Sc$_6$Zr$_3$Ru$_4$Cd$_2$Zn$_3$ [P$\bar{3}$m1] by r²SCAN+rVV10 -> volume per atom 18.2 Å3/atom
CaLa$_2$ZrSe$_6$ [P$\bar{3}$1m] by r²SCAN -> formation energy from the elements -2.03 eV/atom
BaSrCrRuO$_6$ [P6$_3$mc] by r²SCAN -> net spin moment 0.00 μB/atom
Nb$_{10}$Mo$_2$Sb$_4$H [P$\bar{4}$m2] by r²SCAN -> calculated VBM–CBM gap 0.00 eV
ZrMo$_2$O$_5$ [P1] by r²SCAN -> volume per atom 12.6 Å3/atom
Cr$_8$B [I4/mmm] by r²SCAN -> volume per atom 12.6 Å3/atom
Y$_3$SbO$_7$ [Amm2] by r²SCAN+rVV10 -> net spin moment 0.00 μB/atom
Cr$_{16}$O$_{23}$ [C2] by r²SCAN+U -> volume per atom 9.9 Å3/atom
Li$_2$AgSiO$_4$ [P4$_2$/m] by HSE -> calculated E$_g$^dir 2.18 eV
Mg$_2$Sc$_2$Se$_5$ [C2/m] by r²SCAN+rVV10 -> formation energy from the elements -1.74 eV/atom
Mn$_2$Fe$_2$Ir$_2$AlB$_2$ [Cmmm] by r²SCAN -> calculated VBM–CBM gap 0.00 eV
TiGeRuO6 [P21/c] by r²SCAN -> formation energy from the elements -2.10 eV/atom
FeSe$_2$(0001) surface [P$\bar{3}$m1] by r²SCAN+rVV10 -> surface energy σ 0.25 J m⁻²
Nb4Fe2Ge [Cmmm] by r²SCAN -> modulus of rigidity 94 GPa, E-modulus 240 GPa
NiPo [P4/nmm], (100) surface, no spin by r²SCAN+rVV10 -> E$_{vac}$ − E$_F$ 4.42 eV
B$_7$Se$_3$ [C2/m] by r²SCAN+rVV10 -> formation energy from the elements -0.05 eV/atom